{"formula": "Ba3V2S8", "sg": "R-3m", "xc": "r2SCAN with spin–orbit coupling", "intrinsic thermopower at 900 K with a scattering rate proportional to the density of states [uV/K]": 762}